DFT results

When the band of the In-O stretch of O bonded to two Ga and In (mixed with the Ga-O stretch of O bonded to two Ga and In; skeletal bend at Ga bonded to five O; one mode per cell) at the reacting site before the step O-GaMe2* + H2O → O-GaMe(OH)* + CH4 (earlier: GaMe3 binds at O-H and loses Me as CH4) on amorphous InGaZnO$_{4}$ surface with 6.9 OH groups per nm² (in-plane cell area of 1.2 nm²) is calculated with rev-vdW-DF2 (remark: one small patch, and a learned potential made the glass), the average interatomic distance in the bonds that stretch is 2.081 Å.
We ran r2SCAN meta-GGA on cleavage on the (110) plane of tetragonal Al3 V1 (space group I4/mmm) (D0₂₂, cut across a 1.32 Å interlayer gap, one half ending in Al, the other in V and Al) (remark: r2SCAN probably overstates the clean faces' magnetism) and found that its normal traction T$_{n}$ at rigid opening δ = 1.4 Å is 13.2 GPa, its normal traction T$_{n}$ at rigid opening δ = 1.9 Å is 7.45 GPa, its normal traction T$_{n}$ at rigid opening δ = 2.6 Å is 2.98 GPa and its normal traction T$_{n}$ at rigid opening δ = 3.6 Å is 0.99 GPa.